Calculated properties

compound; symmetry; case; theory; result
BaCa2LaAu; No. 123; -; r2SCAN+rVV10; energy of formation -0.28 eV per atom
SrIrF6; No. 148; -; SevenNet-l3i5 (machine-learned potential); "elastic constant C44 15.24 GPa; Poisson's ratio (Hill average) 0.136; longitudinal speed of sound in a polycrystal 2.501 km/s; transverse speed of sound in a polycrystal 1.624 km/s; elastic Debye temperature 195.3 K"
CaRu2GeAs; No. 107; (100) in-plane biaxial strain of +0.5%; r²SCAN; "density of states within about 0.2 eV of the Fermi level 0.514 states/eV per atom; energy relative to the unstrained cell 0.553 meV/atom; mean in-plane stress, positive in tension 0.977 GPa"
InSnO3; No. 162; -; HSE06+D3(BJ); "elastic constant C13 66.64 GPa; elastic constant C33 133.7 GPa; elastic constant C44 16.73 GPa; Poisson's ratio (Hill average) 0.359; longitudinal speed of sound in a polycrystal 5.055 km/s; transverse speed of sound in a polycrystal 2.373 km/s"
Sr4Zr3PbO12; No. 229; -; BEEF-vdW; volume 14.9 Å³ per atom
ordered AlSb0.5As0.5; No. 115; 3/3 superlattice; HLE17; calculated band gap 1.58 eV
Y3InAg2; No. 164; -; GGA-PBEsol; energy of formation -0.42 eV per atom
KGaPH; No. 156; -; DD-RSH-CAM; calculated smallest direct gap 3.101 eV